Computed values

At the HSE06 level, Mo at an interstitial site (Mo_i) in monoclinic hafnium dioxide (net spin 1 μB at charge +1 and 0 μB at charge 0) (remark: the spin is unsure; such values missed their lab check) shows a relaxation energy (charge +1, from the geometry of charge 0) of 0.84 eV, a Huang Rhys factor (charge +1, from the geometry of charge 0) of 24, an effective phonon energy (charge +1, along the +1/0 configuration coordinate) of 27 meV, a relaxation energy (charge 0, from the geometry of charge +1) of 0.79 eV, a Huang Rhys factor (charge 0, from the geometry of charge +1) of 23 and an effective phonon energy (charge 0, along the +1/0 configuration coordinate) of 26 meV.
At the rev-vdW-DF2 level, the band of the symmetric Si-Cl stretch of Cl bonded to Si (one mode per cell) at the reacting site after the step SiH2Cl2(g) → SiHCl2* + H* (at the two atoms of one dimer (bare Ge and bare Ge)) on bare silicon (001) surface with a 2×1 reconstruction (2.4 nm² cell) (remark: not checked against measurements; the product may have lower forms) shows an infrared intensity (per cell, field normal to the surface) of 39 km/mol.
At the HSE06 ΔSCF level, an O atom (bonded to 2 Si at 1.59 to 1.63 Å with an angle of 158°; 2.9 Å from the defect's centre; 1.8 Å into the amorphous SiO2 from the interface) at an O vacancy with added Cl (charge +1; 0.6 Å into the amorphous InGaZnO4 from the interface) in a stack of SiO2 on InGaZnO4 (both amorphous) (remark: atoms' shifts narrowly missed their lab check; one small model of the interface; includes a wider rearrangement of the stack; includes this model's interface dipole) shows a core-level O 1s binding-energy shift (relative to the mean line inside the amorphous InGaZnO4 without the defect) of 1.90 eV.
According to RPBE//rev-vdW-DF2, the reaction 2 Ni(CH2CHCH2)Cp(g) + SiCl4(g) + 8/5 H2(g) → Ni2Si(s) + 16/5 CpH(g) + 4 HCl(g) (remark: this method missed its lab check, putting depositions too far uphill) has an electronic reaction energy of 0.73 eV, a reaction free energy with each gas at 1 bar (200 °C) of -1.24 eV, a reaction free energy with each gas at 1 bar (300 °C) of -1.62 eV and a reaction free energy with each gas at 1 bar (400 °C) of -2.00 eV.
According to ωB97M-V//PBE0-D3(BJ), the gas-phase reaction Rh(allyl)(C2H4)2 + H2 → RhH(C2H4)2 + propene (remark: not checked against measurements; the saddle lies below the separated products; oxidative addition wasn't searched) has an activation enthalpy at 298 K (one step, from separated reactants) of 49.0 kJ/mol, a Gibbs energy of activation at 298 K and 1 bar (one step, from separated reactants) of 87 kJ/mol, a Gibbs energy of activation at 500 K and 1 bar (one step, from separated reactants) of 113 kJ/mol and a Gibbs energy of activation at 700 K and 1 bar (one step, from separated reactants) of 139 kJ/mol.
At the PBEsol on HSE06 geometries level, a defect pair of H at an interstitial site and an O antisite on the N site (H_i–O_N) in sinoite (disilicon dinitride oxide) (charge -1, spin 1/2, about C1 symmetry, nucleus: Si with 1 O at 1.63 Å and 3 N at 1.73 Å, 4.99 Å from the atom with the most spin) (remark: this charge is never the stable one; the isotropic part lacks core polarization) shows an isotropic ²⁹Si hyperfine coupling a of -30.9 MHz and an axial ²⁹Si hyperfine coupling b (A∥ = a + 2b) of -1.52 MHz.
At the HSE06 on r²SCAN geometries level, a Ga atom (neighbours O at 1.82, 1.82 and 1.85 Å; nearest metal Ga at 2.90 Å; 2.4 Å from the defect) at an O vacancy holding one H (charge 0; as H on metal; the missing O was bonded to 1 In, 1 Ga and 1 Zn; nearest metals Zn at 1.7 Å, In at 2.0 Å, Ga at 2.4 Å, Ga at 3.4 Å and Ga at 3.6 Å) in non-crystalline InGaZnO4 formed by cooling at 3 kelvin per picosecond (remark: not checked against measurements; a learned potential made the glass; this method's Ga and In couplings were 30 to 70% too small in two measured radicals; the isotropic part lacks core polarization; this form is never the stable one in HSE06) shows an isotropic ⁶⁹Ga hyperfine coupling of 735 MHz, a principal ⁶⁹Ga hyperfine value (smallest in size) of 684 MHz, a principal ⁶⁹Ga hyperfine value (middle in size) of 691 MHz and a principal ⁶⁹Ga hyperfine value (largest in size) of 829 MHz.
At the HSE06 level, a defect pair of an Al-site vacancy and O substituting for N (VAl–ON) in aluminum nitride (AlN) (charge +1, spin 3/2, about Cs symmetry, nucleus: N with 3 Al at 1.88 to 1.90 Å, with the most spin, mean of 3 alike) (remark: a state with opposed spins is lower; the ground state is unsure) shows a net p spin on the atom (in its PAW sphere) of 0.525 electrons.